Computed values

GGA-PBEsol gives Sb at the P position (SbP) (site 3 of 3) in tetragonal Cu3AgCa2P4 (P-4m2) (12.5% Sb) (remark: doubtful) an imaginary part of the refractive index at 589 nm of 2.117. mTASK predicts that orthorhombic AgNa2AsS4 (Pmn2_1) (remark: doubtful) has an imaginary part of the refractive index at 589 nm of 0.000. r²SCAN gives FeIn3 (P42/mnm) (remark: doubtful: two programs disagree under PBEsol) an imaginary part of the refractive index at 589 nm of 1.958. r²SCAN gives hexagonal CoTiSi (P-62m) (remark: doubtful: two programs disagree under PBEsol) an imaginary part of the refractive index at 589 nm of 3.422. GGA-PBEsol gives orthorhombic ScHfAs (Pmm2) (remark: doubtful: two programs disagree under PBEsol) an imaginary part of the refractive index at 589 nm of 2.534. GGA-PBEsol gives Ta6OsRu (P4/mmm) (remark: doubtful: two programs disagree under PBEsol) an imaginary part of the refractive index at 589 nm of 3.234 and an imaginary part of the refractive index at 193 nm of 2.946. GGA-PBEsol predicts that monoclinic RhCoAs2P2 (Pc) (remark: doubtful: two programs disagree under PBEsol) has an imaginary part of the refractive index at 589 nm of 1.878. ωB97X gives rhombohedral lead zirconium oxide (PbZrO3) (R-3c) an imaginary part of the refractive index at 589 nm of 0.000 and an imaginary part of the refractive index at 193 nm of 0.000. GGA-PBEsol gives Y2Cu8AlGa3 (P-4m2) (remark: doubtful) an imaginary part of the refractive index at 589 nm of 3.336. B3LYP predicts that monoclinic ordered Bi2Se0.5Te2.5 (P2/m) (remark: doubtful) has an imaginary part of the refractive index at 589 nm of 1.428. GGA-PBEsol gives cubic AlRhLi2 (F-43m) (remark: doubtful) an imaginary part of the refractive index at 589 nm of 3.779. r²SCAN predicts that pyrite-type stannic oxide (remark: doubtful) has an imaginary part of the refractive index at 589 nm of 0.220.